Simulation summary

beta-Ga₂O₃ [C2/m], cobalt replacing gallium (Co_{Ga}), octahedral Ga site, neutral charge state, defect concentration 1 × 10²⁰ cm⁻³
functional: PBEsol (partly with r²SCAN force constants) + T-matrix and Boltzmann transport
remark: the same calculation in r2SCAN missed its lab check
mean phonon-defect scattering rate from the mass change alone (1.5 THz): 0.012 ns⁻¹
mean phonon-defect scattering rate from the mass change alone (2 THz): 0.046 ns⁻¹
mean phonon-defect scattering rate from the mass change alone (3 THz): 0.21 ns⁻¹
mean phonon-defect scattering rate from the mass change alone (4 THz): 1.7 ns⁻¹
mean phonon-defect scattering rate from the mass change alone (6 THz): 2.0 ns⁻¹

zinc blende AlP, tantalum replacing aluminum (Ta_{Al}), neutral defect with 2 unpaired electrons, concentration 1 × 10²⁰ cm⁻³
functional: r²SCAN + T-matrix and Boltzmann transport
remark: this method missed its lab check; leaves out scattering by the defect's spin or reorientation
mean phonon-defect scattering rate from the mass change alone (1 THz): 1.6 ns⁻¹
mean phonon-defect scattering rate from the mass change alone (1.5 THz): 17 ns⁻¹
mean phonon-defect scattering rate from the mass change alone (2 THz): 240 ns⁻¹
mean phonon-defect scattering rate from the mass change alone (3 THz): 120 ns⁻¹
mean phonon-defect scattering rate from the mass change alone (4 THz): 68 ns⁻¹
mean phonon-defect scattering rate from the mass change alone (6 THz): 67 ns⁻¹

Ge-I, substitutional tin atom (Sn_{Ge}), neutral, defect concentration 1 × 10²⁰ cm⁻³
functional: PBEsol (partly with r²SCAN force constants) + T-matrix and Boltzmann transport
remark: the same calculation in r2SCAN missed its lab check; the host's gap nearly or wholly closes in this functional
mean phonon-defect scattering rate from the mass change alone (0.5 THz): 0.0059 ns⁻¹
mean phonon-defect scattering rate from the mass change alone (1 THz): 0.13 ns⁻¹
mean phonon-defect scattering rate from the mass change alone (1.5 THz): 1.7 ns⁻¹
mean phonon-defect scattering rate from the mass change alone (2 THz): 11 ns⁻¹
mean phonon-defect scattering rate from the mass change alone (3 THz): 7.4 ns⁻¹
mean phonon-defect scattering rate from the mass change alone (4 THz): 2.9 ns⁻¹

4H-SiC, scandium replacing silicon (Sc_{Si}), 4H, Si(k) site, q = -1, defect concentration 1×10²⁰ cm⁻³, free-carrier scattering neglected
functional: PBEsol (partly with r²SCAN force constants) + T-matrix and Boltzmann transport
remark: the same calculation in r2SCAN missed its lab check on dopants that give free carriers; from a small supercell, whose images affect the defect strongly
mean phonon-defect scattering rate from the mass change alone (2 THz): 0.031 ns⁻¹
mean phonon-defect scattering rate from the mass change alone (3 THz): 0.18 ns⁻¹
mean phonon-defect scattering rate from the mass change alone (4 THz): 0.67 ns⁻¹
mean phonon-defect scattering rate from the mass change alone (6 THz): 6.6 ns⁻¹
mean phonon-defect scattering rate from the mass change alone (8 THz): 43 ns⁻¹
mean phonon-defect scattering rate from the mass change alone (12 THz): 26 ns⁻¹

c-BN, arsenic replacing nitrogen (As_{N}), q = +2, defect density 1×10²⁰ cm⁻³, without phonon-carrier scattering
functional: HSE06 (partly with r²SCAN force constants) + T-matrix and Boltzmann transport
remark: the same calculation in r2SCAN missed its lab check on dopants that give free carriers; rough, as its electronic state depends on the k-points; the force constants are rough
mean phonon-defect scattering rate from the mass change alone (3 THz): 0.61 ns⁻¹
mean phonon-defect scattering rate from the mass change alone (4 THz): 2.4 ns⁻¹
mean phonon-defect scattering rate from the mass change alone (6 THz): 24 ns⁻¹
mean phonon-defect scattering rate from the mass change alone (8 THz): 260 ns⁻¹
mean phonon-defect scattering rate from the mass change alone (12 THz): 150 ns⁻¹
mean phonon-defect scattering rate from the mass change alone (16 THz): 72 ns⁻¹

wurtzite GaN, boron replacing nitrogen (B_{N}), defect charge +4, off-center B resembling an interstitial next to a vacancy, scattering by free carriers excluded, 1e20 defects per cm³
functional: r²SCAN + T-matrix and Boltzmann transport
remark: this method missed its lab check on dopants that give free carriers; rough, as a distortion around the defect is nearly unstable
mean phonon-defect scattering rate from the mass change alone (1 THz): 9.2e-05 ns⁻¹
mean phonon-defect scattering rate from the mass change alone (1.5 THz): 0.00045 ns⁻¹
mean phonon-defect scattering rate from the mass change alone (2 THz): 0.0014 ns⁻¹
mean phonon-defect scattering rate from the mass change alone (3 THz): 0.0069 ns⁻¹
mean phonon-defect scattering rate from the mass change alone (4 THz): 0.026 ns⁻¹
mean phonon-defect scattering rate from the mass change alone (6 THz): 0.044 ns⁻¹

wurtzite ZnO [P63mc], P on O's site, charge -1, no free-carrier scattering, 1e20 defects/cm³
functional: r²SCAN + T-matrix and Boltzmann transport
remark: this method missed its lab check on dopants that give free carriers; the change in the bonds probably reaches beyond the atoms calculated
mean phonon-defect scattering rate from the mass change alone (1.5 THz): 0.044 ns⁻¹
mean phonon-defect scattering rate from the mass change alone (2 THz): 0.15 ns⁻¹
mean phonon-defect scattering rate from the mass change alone (3 THz): 1.1 ns⁻¹
mean phonon-defect scattering rate from the mass change alone (4 THz): 0.86 ns⁻¹

wurtzite AlN [P6₃mc], cobalt replacing aluminum (Co_{Al}), q = -1, S = 3/2, without phonon–carrier scattering, n_def = 1×10²⁰ cm⁻³
functional: r²SCAN + T-matrix and Boltzmann transport
remark: this method missed its lab check on dopants that give free carriers; leaves out scattering by the defect's spin or reorientation
mean phonon-defect scattering rate from the mass change alone (2 THz): 0.18 ns⁻¹
mean phonon-defect scattering rate from the mass change alone (3 THz): 1.1 ns⁻¹
mean phonon-defect scattering rate from the mass change alone (4 THz): 4.8 ns⁻¹
mean phonon-defect scattering rate from the mass change alone (6 THz): 72 ns⁻¹
mean phonon-defect scattering rate from the mass change alone (8 THz): 55 ns⁻¹
mean phonon-defect scattering rate from the mass change alone (12 THz): 45 ns⁻¹

zinc blende InP [F4̄3m], iodine replacing phosphorus (I_{P}), q = +2, defect density 1×10²⁰ cm⁻³, without phonon-carrier scattering
functional: HSE06 (partly with r²SCAN force constants) + T-matrix and Boltzmann transport
remark: the same calculation in r2SCAN missed its lab check on dopants that give free carriers
mean phonon-defect scattering rate from the mass change alone (0.5 THz): 0.033 ns⁻¹
mean phonon-defect scattering rate from the mass change alone (1 THz): 0.83 ns⁻¹
mean phonon-defect scattering rate from the mass change alone (1.5 THz): 12 ns⁻¹
mean phonon-defect scattering rate from the mass change alone (2 THz): 21 ns⁻¹
mean phonon-defect scattering rate from the mass change alone (3 THz): 8.3 ns⁻¹

zinc blende AlAs [F4̄3m], molybdenum replacing aluminum (Mo_{Al}), q = +1, S = 2/2, without phonon–carrier scattering, n_def = 1×10²⁰ cm⁻³
functional: r²SCAN + T-matrix and Boltzmann transport
remark: this method missed its lab check on dopants that give free carriers; leaves out scattering by the defect's spin or reorientation
mean phonon-defect scattering rate from the mass change alone (0.5 THz): 0.014 ns⁻¹
mean phonon-defect scattering rate from the mass change alone (1 THz): 0.28 ns⁻¹
mean phonon-defect scattering rate from the mass change alone (1.5 THz): 2.4 ns⁻¹
mean phonon-defect scattering rate from the mass change alone (2 THz): 19 ns⁻¹
mean phonon-defect scattering rate from the mass change alone (3 THz): 39 ns⁻¹
mean phonon-defect scattering rate from the mass change alone (4 THz): 23 ns⁻¹

zinc blende GaAs [F4̄3m], silver replacing gallium (Ag_{Ga}), q = -2, defect density 1×10²⁰ cm⁻³, without phonon-carrier scattering
functional: PBEsol (partly with r²SCAN force constants) + T-matrix and Boltzmann transport
remark: the same calculation in r2SCAN missed its lab check on dopants that give free carriers
mean phonon-defect scattering rate from the mass change alone (0.5 THz): 0.0043 ns⁻¹
mean phonon-defect scattering rate from the mass change alone (1 THz): 0.10 ns⁻¹
mean phonon-defect scattering rate from the mass change alone (1.5 THz): 1.4 ns⁻¹
mean phonon-defect scattering rate from the mass change alone (2 THz): 10 ns⁻¹
mean phonon-defect scattering rate from the mass change alone (3 THz): 7.0 ns⁻¹
mean phonon-defect scattering rate from the mass change alone (4 THz): 2.0 ns⁻¹

m-HfO₂, tantalum replacing hafnium (Ta_{Hf}), q = +1, defect density 1×10²⁰ cm⁻³, without phonon-carrier scattering
functional: r²SCAN + T-matrix and Boltzmann transport
remark: this method missed its lab check on dopants that give free carriers; the change in the bonds probably reaches beyond the atoms calculated; the host's anharmonic force constants fit less well than usual
mean phonon-defect scattering rate from the mass change alone (1.5 THz): 0.00026 ns⁻¹
mean phonon-defect scattering rate from the mass change alone (2 THz): 0.0010 ns⁻¹
mean phonon-defect scattering rate from the mass change alone (3 THz): 0.0092 ns⁻¹
mean phonon-defect scattering rate from the mass change alone (4 THz): 0.028 ns⁻¹
mean phonon-defect scattering rate from the mass change alone (6 THz): 0.034 ns⁻¹
mean phonon-defect scattering rate from the mass change alone (8 THz): 0.011 ns⁻¹

β-Si₃N₄ [P6₃/m], lanthanum replacing silicon (La_{Si}), defect charge -1, off-center La resembling an interstitial next to a vacancy, scattering by free carriers excluded, 1e20 defects per cm³
functional: PBEsol (partly with r²SCAN force constants) + T-matrix and Boltzmann transport
remark: the same calculation in r2SCAN missed its lab check on dopants that give free carriers; this method makes the pure crystal's conductivity far too high
mean phonon-defect scattering rate from the mass change alone (2 THz): 3.6 ns⁻¹
mean phonon-defect scattering rate from the mass change alone (3 THz): 36 ns⁻¹
mean phonon-defect scattering rate from the mass change alone (4 THz): 170 ns⁻¹
mean phonon-defect scattering rate from the mass change alone (6 THz): 150 ns⁻¹
mean phonon-defect scattering rate from the mass change alone (8 THz): 80 ns⁻¹
mean phonon-defect scattering rate from the mass change alone (12 THz): 64 ns⁻¹

diamond cubic Si, substitutional iridium atom (Ir_{Si}), q = +1, defect density 1×10²⁰ cm⁻³, without phonon-carrier scattering
functional: r²SCAN + T-matrix and Boltzmann transport
remark: this method missed its lab check on dopants that give free carriers
mean phonon-defect scattering rate from the mass change alone (1 THz): 1.2 ns⁻¹
mean phonon-defect scattering rate from the mass change alone (1.5 THz): 11 ns⁻¹
mean phonon-defect scattering rate from the mass change alone (2 THz): 120 ns⁻¹
mean phonon-defect scattering rate from the mass change alone (3 THz): 160 ns⁻¹
mean phonon-defect scattering rate from the mass change alone (4 THz): 77 ns⁻¹
mean phonon-defect scattering rate from the mass change alone (6 THz): 74 ns⁻¹

cubic diamond (C), substitutional cerium atom (Ce_{C}), neutral, defect concentration 1 × 10²⁰ cm⁻³
functional: HSE06 (partly with r²SCAN force constants) + T-matrix and Boltzmann transport
remark: the same calculation in r2SCAN missed its lab check; from a small supercell, whose images affect the defect strongly
mean phonon-defect scattering rate from the mass change alone (4 THz): 9.5 ns⁻¹
mean phonon-defect scattering rate from the mass change alone (6 THz): 260 ns⁻¹
mean phonon-defect scattering rate from the mass change alone (8 THz): 690 ns⁻¹
mean phonon-defect scattering rate from the mass change alone (12 THz): 95 ns⁻¹
mean phonon-defect scattering rate from the mass change alone (16 THz): 59 ns⁻¹
mean phonon-defect scattering rate from the mass change alone (24 THz): 75 ns⁻¹

ZnInGaO4 [R3m], Li on Zn's site, ordered model, charge -1, no free-carrier scattering, 1e20 defects/cm³
functional: PBEsol (partly with r²SCAN force constants) + T-matrix and Boltzmann transport
remark: the same calculation in r2SCAN missed its lab check on dopants that give free carriers; the real, disordered material conducts heat much less well
mean phonon-defect scattering rate from the mass change alone (0.5 THz): 0.0044 ns⁻¹
mean phonon-defect scattering rate from the mass change alone (1 THz): 0.069 ns⁻¹
mean phonon-defect scattering rate from the mass change alone (1.5 THz): 0.33 ns⁻¹
mean phonon-defect scattering rate from the mass change alone (2 THz): 1.2 ns⁻¹
mean phonon-defect scattering rate from the mass change alone (3 THz): 13 ns⁻¹
mean phonon-defect scattering rate from the mass change alone (4 THz): 26 ns⁻¹

bixbyite In2O3 [Ia-3], Zr on In's site, C2-symmetric In site, charge +1, no free-carrier scattering, 1e20 defects/cm³
functional: HSE06 (partly with r²SCAN force constants) + T-matrix and Boltzmann transport
remark: the same calculation in r2SCAN missed its lab check on dopants that give free carriers
mean phonon-defect scattering rate from the mass change alone (0.5 THz): 0.00062 ns⁻¹
mean phonon-defect scattering rate from the mass change alone (1 THz): 0.0098 ns⁻¹
mean phonon-defect scattering rate from the mass change alone (1.5 THz): 0.051 ns⁻¹
mean phonon-defect scattering rate from the mass change alone (2 THz): 0.18 ns⁻¹
mean phonon-defect scattering rate from the mass change alone (3 THz): 1.2 ns⁻¹
mean phonon-defect scattering rate from the mass change alone (4 THz): 5.3 ns⁻¹

zinc blende Ge₀.₅Si₀.₅ [F4̄3m], gallium replacing germanium (Ga_{Ge}), ordered host, 1×10²⁰ defects per cm³ in charge state -1, excluding free-carrier scattering
functional: HSE06 (partly with r²SCAN force constants) + T-matrix and Boltzmann transport
remark: the same calculation in r2SCAN missed its lab check on dopants that give free carriers; the real, disordered material conducts heat much less well
mean phonon-defect scattering rate from the mass change alone (0.5 THz): 1.5e-05 ns⁻¹
mean phonon-defect scattering rate from the mass change alone (1 THz): 0.00026 ns⁻¹
mean phonon-defect scattering rate from the mass change alone (1.5 THz): 0.0015 ns⁻¹
mean phonon-defect scattering rate from the mass change alone (2 THz): 0.0066 ns⁻¹
mean phonon-defect scattering rate from the mass change alone (3 THz): 0.10 ns⁻¹
mean phonon-defect scattering rate from the mass change alone (4 THz): 0.17 ns⁻¹

cubic GaP, germanium replacing phosphorus (Ge_{P}), q = -1, defect density 1×10²⁰ cm⁻³, without phonon-carrier scattering
functional: HSE06 (partly with r²SCAN force constants) + T-matrix and Boltzmann transport
remark: the same calculation in r2SCAN missed its lab check on dopants that give free carriers
mean phonon-defect scattering rate from the mass change alone (0.5 THz): 0.0032 ns⁻¹
mean phonon-defect scattering rate from the mass change alone (1 THz): 0.058 ns⁻¹
mean phonon-defect scattering rate from the mass change alone (1.5 THz): 0.38 ns⁻¹
mean phonon-defect scattering rate from the mass change alone (2 THz): 1.9 ns⁻¹
mean phonon-defect scattering rate from the mass change alone (3 THz): 14 ns⁻¹

tetragonal rutile SnO₂, yttrium replacing tin (Y_{Sn}), q = -1, defect density 1×10²⁰ cm⁻³, without phonon-carrier scattering
functional: r²SCAN + T-matrix and Boltzmann transport
remark: this method missed its lab check on dopants that give free carriers
mean phonon-defect scattering rate from the mass change alone (1.5 THz): 0.052 ns⁻¹
mean phonon-defect scattering rate from the mass change alone (2 THz): 0.19 ns⁻¹
mean phonon-defect scattering rate from the mass change alone (3 THz): 1.4 ns⁻¹
mean phonon-defect scattering rate from the mass change alone (4 THz): 8.8 ns⁻¹
mean phonon-defect scattering rate from the mass change alone (6 THz): 13 ns⁻¹
mean phonon-defect scattering rate from the mass change alone (8 THz): 8.2 ns⁻¹

cubic BP, tungsten replacing boron (W_{B}), q = +1, S = 2/2, without phonon–carrier scattering, n_def = 1×10²⁰ cm⁻³
functional: r²SCAN + T-matrix and Boltzmann transport
remark: this method missed its lab check on dopants that give free carriers; leaves out scattering by the defect's spin or reorientation
mean phonon-defect scattering rate from the mass change alone (1.5 THz): 1.5 ns⁻¹
mean phonon-defect scattering rate from the mass change alone (2 THz): 6.7 ns⁻¹
mean phonon-defect scattering rate from the mass change alone (3 THz): 150 ns⁻¹
mean phonon-defect scattering rate from the mass change alone (4 THz): 660 ns⁻¹
mean phonon-defect scattering rate from the mass change alone (6 THz): 78 ns⁻¹
mean phonon-defect scattering rate from the mass change alone (8 THz): 69 ns⁻¹

alpha-Al₂O₃, molybdenum replacing aluminum (Mo_{Al}), neutral defect with 3 unpaired electrons, concentration 1 × 10²⁰ cm⁻³
functional: PBEsol (partly with r²SCAN force constants) + T-matrix and Boltzmann transport
remark: the same calculation in r2SCAN missed its lab check; leaves out scattering by the defect's spin or reorientation
mean phonon-defect scattering rate from the mass change alone (2 THz): 0.68 ns⁻¹
mean phonon-defect scattering rate from the mass change alone (3 THz): 5.4 ns⁻¹
mean phonon-defect scattering rate from the mass change alone (4 THz): 38 ns⁻¹
mean phonon-defect scattering rate from the mass change alone (6 THz): 160 ns⁻¹
mean phonon-defect scattering rate from the mass change alone (8 THz): 75 ns⁻¹
mean phonon-defect scattering rate from the mass change alone (12 THz): 38 ns⁻¹